First-principles data

wurtzite AlN(0001) film sandwiched between two Cr(110) electrodes under short-circuit boundary conditions, 8 cation layers, mismatch taken up by straining the bcc Cr, abrupt interfaces, no domain walls by r²SCAN+rVV10 (remark: not checked against measurements) -> zero-field surface-normal polarization of the local structure at mid-thickness (layered hexagonal P6₃/mmc phase taken as P = 0) 137.2 μC cm⁻², electric displacement field at the center of the film 139.2 μC cm⁻², perpendicular strain ε⊥ at the centre of the film, measured from bulk with the same in-plane lattice 0.2 %, mean out-of-plane polar cation–anion displacement δz in the bulk crystal 0.59 angstrom
amorphous Si3N4 with 4.3 NH2 and 4.3 NH per nm², HfCl4 adsorbed on a full inhibitor layer of butanoic acid (bound by nPrCOOH + NH2* → C4H7O2* + NH3; 4.3 per nm²), less one molecule per cell,, 1.16 nm² cell by r²SCAN+rVV10 (remark: one patch of a glass that a learned potential made; the slab has a lower form) -> nearest-neighbor distance from the molecule's Cl to surface H 2.31 angstrom, nearest-neighbor distance from the molecule's Hf to surface N 2.42 angstrom, shortest hafnium–oxygen distance, from the molecule to an inhibitor 2.21 angstrom, vertical position of the precursor's Hf atom relative to the topmost non-hydrogen atom of the unperturbed layer, positive above -2.2 angstrom, net Bader charge on the adsorbed molecule -0.09 e
InGaZnO4 in the amorphous state, Ga atom (neighbours O at 1.89, 1.90, 1.95, 2.02 and 2.03 Å; nearest metal Zn at 2.86 Å; 3.19 Å from the defect) at interstitial H (charge +1; as a hydroxyl; nearest metals Ga at 2.6 Å, In at 2.6 Å, Zn at 2.6 Å, Zn at 2.9 Å and Ga at 3.2 Å) by DFT-r2SCAN (remark: not checked against measurements; a learned potential made the glass; includes a lasting rearrangement of the glass; without the cell's charged background, about 0.2 eV higher per unit of positive charge; with the core hole its sign may differ) -> initial-state Ga 1s core-level binding energy shift relative to the Ga average in the defect-free film -0.07 eV, initial-state ΔBE(Ga 1s) vs. the same atom without the defect -0.71 eV
In2O3(111) (bixbyite, hydroxylated, 3.4 bridging OH/nm²), band of the O-H stretch of OH bonded to three In (one mode per cell) at the reacting site before the step O-H* + MoO2Cl2 → O-MoO2Cl* + HCl, A_cell = 1.8 nm² by DFT-PBEsol -> d_avg of the bonds involved in the stretching mode 0.974 angstrom
MoO3 (amorphous, OH: 4.1 nm⁻², Mo native oxide model) vs HfO2 (amorphous, OH: 6.7 nm⁻²), initial uptake of MoO2Cl2 after the inhibitor 3-hexyne (100 Pa; a full layer wherever it stays), precursor partial pressure 10 Pa by transition-state theory on HSE06-D3(BJ)//r²SCAN+rVV10 (no better than guessing on published processes) (remark: r2SCAN+rVV10 missed its lab check on sticking probabilities; first steps on ideal surfaces, not a film's selectivity; one patch of a glass that a learned potential made; the limits are for a further step that takes 1 s or no time; this approach missed its lab check on selectivity; uptake on oxidised Mo is rough) -> lower-bound estimate of the decadic logarithm of the uptake-rate ratio of oxidised Mo to HfO2 at 250 °C -7.9, lower-bound estimate of the decadic logarithm of the uptake-rate ratio of oxidised Mo to HfO2 at 550 °C -6.5, upper limit of log10 of the uptake rate on oxidised Mo over that on HfO2 at 250 °C -2.8, upper limit of log10 of the uptake rate on oxidised Mo over that on HfO2 at 550 °C -3.3
gas-phase dissociative electron attachment e⁻ + Zn(acac)2 → Zn(acac) + acac⁻, acac: acetylacetonato by r²SCAN-D4//ωB97X-D3(BJ) (remark: not checked against measurements) -> reaction threshold energy from thermochemistry at 0 K 1.49 eV
bare C54-TiSi2(001), reaction HfCp2Me2 → C12H15Hf* + H* (by C-H scission; HfCp2Me2 = bis(cyclopentadienyl)dimethylhafnium), 1.57 nm² cell, gas at 10 Pa by transition-state theory on rev-vdW-DF2//r²SCAN+rVV10 (remark: this method missed its lab check on sticking probabilities; a lower, reacted state exists; the slab has a lower form) -> Arrhenius activation energy for reaction from the adsorbed state (250 °C) 0.37 eV, log10[k(250 °C)/s⁻¹] for the adsorbed precursor state reacting 8.4, log10 of the reaction probability per surface collision at 250 °C 0.0
gas-phase reaction Zr(NMe2)3(OiPr) → Zr(NMe2)3(OH) + propene by transition-state theory on r²SCAN-D4//PBE0-D3(BJ) (remark: not checked against measurements) -> log10 of the high-pressure-limit rate constant in s⁻¹ at 200 °C -14.3, log10 of the high-pressure-limit rate constant in s⁻¹ at 300 °C -9.5, log10 of the high-pressure-limit rate constant in s⁻¹ at 400 °C -6.0